Simulation summary

At the r2SCAN+rVV10 level, C28H18Eu2N4O16S2 in P-1 shows an electrons per atom (filled shells, N 2p) of 3.7, a band centre from the Fermi level (filled shells, N 2p) of -5.22 eV, an electrons per atom (filled shells, H 1s) of 0.6, a band centre from the Fermi level (filled shells, H 1s) of -6.56 eV, an electrons per atom (filled shells, Eu 5d) of 1.1 and a band centre from the Fermi level (filled shells, Eu 5d) of -4.43 eV.
At the r²SCAN level, Cs2Li3AlO4 in Ibam shows a distance to the next valence band of 0.07 eV.
According to r²SCAN, LaEuAl3O7 in P21 has an electron density of states mass of 0.32 m_e, an effective density of conduction states at 300 K of 4.6e+18 per cm³, a distance to the next conduction band of its spin of 0.73 eV, a distance to the conduction bottom of the other spin of 0.15 eV, a hole density of states mass of 40 m_e and an effective density of valence states at 300 K of 6.4e+21 per cm³.
According to r²SCAN, monoclinic Ca8NiZn2 in No. 12 has a nearest neighbours (Ca–Ni) of 2.77 Å and a nearest neighbours (Ca–Zn) of 3.04 Å.